Q: What does r2SCAN give for an O atom (bonded to 1 Ga and 3 Zn; 3.16 Å from the defect) at interstitial H (charge -1; as a hydroxyl; nearest metals Zn at 2.5 Å, Ga at 2.7 Å, Ga at 2.8 Å, Zn at 2.8 Å and In at 2.9 Å) in amorphous InGaZnO₄ cooled from the melt at 3 K/ps (remark: not checked against measurements; a learned potential made the glass; metals trap two of the electrons, and in HSE06 such forms are almost never as stable as charge +1; without the cell's charged background, about 0.2 eV higher per unit of positive charge; with the core hole its sign may differ)?
A: The initial-state ΔBE(O 1s) vs. the O mean in the defect-free film is -0.12 eV and the initial-state oxygen 1s core-electron binding energy minus that of the same atom without the defect is -0.14 eV.

Q: What does HSE06 on r2SCAN geometries give for an O atom (bonded to 1 In, 1 Ga and 2 Zn; 3.87 Å from the defect) at interstitial H (charge -1; as H on metal; nearest metals In at 1.8 Å, In at 1.9 Å, Ga at 2.8 Å, In at 3.4 Å and Ga at 3.5 Å) in non-crystalline In–Ga–Zn oxide with [In]:[Ga]:[Zn] = 2:1:1 (remark: such values missed their lab check; a learned potential made the glass; usually not the lowest form at this charge)?
A: The ¹⁷O quadrupolar coupling constant C_Q is -2.86 MHz.